- V_O defect in the interface region of a-Al₂O₃ on a-SiO₂, 4.4 Å into the amorphous Al2O3 from interface 1, at a site bonded to 3 Al: TASK (remark: one site in one model; a metastable level in HSE06; the glass itself may hold the carrier; the same calculation in HSE06 missed its lab check) ε(0/-1) − E_VBM, a-Al₂O₃ 5.16 eV